## V_SiH_2 complex near the SiO$_{2}$/Si$_{0.75}$Ge$_{0.25}$(001) interface with the Si$_{0.75}$Ge$_{0.25}$ strained to Si, distance from interface 1 into the Si$_{0.75}$Ge$_{0.25}$: 0.9 Å
HSE06 results
remark: one site in one model; the defect moves or rebonds away from this site; includes a wider rearrangement of the stack; not checked against measurements
binding energy (positive if bound) relative to 2 separate atoms of interstitial H 8.3 Å into the Si0.75Ge0.25 (Fermi level at the VBM of Si0.75Ge0.25): 3.42 eV
binding energy (positive if bound) relative to 2 separate atoms of interstitial H 8.3 Å into the Si0.75Ge0.25 (Fermi level at mid-gap of Si0.75Ge0.25): 4.33 eV
binding energy (positive if bound) relative to 2 separate atoms of interstitial H 8.3 Å into the Si0.75Ge0.25 (Fermi level at the CBM of Si0.75Ge0.25): 3.15 eV